Computed values

According to HSE, the iron-zinc pair (FeGa–ZnGa) in beta-Ga₂O₃ (charge -1, spin 5/2, on the Ga site with 4 O at a mean 1.84 Å and the Ga site with 6 O at a mean 2.00 Å, about C1 symmetry, nucleus: O with 3 Ga at 1.85 to 2.09 Å and 1 Fe at 2.15 Å, 2.15 Å from the atom with the most spin) has a principal ¹⁷O hyperfine value (smallest in size) of -6.60 MHz, a principal ¹⁷O hyperfine value (middle in size) of -6.81 MHz, a principal ¹⁷O hyperfine value (largest in size) of -14.5 MHz and a core-polarization part of the isotropic ¹⁷O hyperfine coupling of 1.69 MHz.

At the HSE level, Ag on Zr's site in monoclinic ZrO2 (P21/c) (charge -2, spin 1/2, about C1 symmetry, nucleus: O with 4 Zr at 2.12 to 2.28 Å, 4.49 Å from the atom with the most spin) shows a principal ¹⁷O hyperfine value (smallest in size) of -1.98 MHz, a principal ¹⁷O hyperfine value (middle in size) of -2.03 MHz, a principal ¹⁷O hyperfine value (largest in size) of -7.67 MHz and a core-polarization part of the isotropic ¹⁷O hyperfine coupling of 1.45 MHz.

According to HSE, Bi on Hf's site in monoclinic HfO2 (P21/c) (charge 0, spin 1/2, about C1 symmetry, nucleus: O with 3 Hf at 2.11 to 2.24 Å and 1 Bi at 2.33 Å, 2.33 Å from the atom with the most spin) (remark: this charge is never the stable one) has a principal ¹⁷O hyperfine value (smallest in size) of -20.1 MHz, a principal ¹⁷O hyperfine value (middle in size) of -20.1 MHz, a principal ¹⁷O hyperfine value (largest in size) of -52.3 MHz and a core-polarization part of the isotropic ¹⁷O hyperfine coupling of 8.53 MHz.

According to HSE, the aluminum-silicon pair (AlY–SiY) in cubic Y₂O₃ (Ia3̄, cubic) (charge 0, spin 1/2, on the Y site with 6 O at a mean 2.28 Å and the Y site with 6 O at a mean 2.28 Å, about C1 symmetry, nucleus: O with 4 Y at 2.22 to 2.30 Å, 4.18 Å from the atom with the most spin) (remark: this charge is never the stable one) has a principal ¹⁷O hyperfine value (smallest in size) of -11.7 MHz, a principal ¹⁷O hyperfine value (middle in size) of -12.1 MHz, a principal ¹⁷O hyperfine value (largest in size) of -19.8 MHz and a core-polarization part of the isotropic ¹⁷O hyperfine coupling of 1.57 MHz.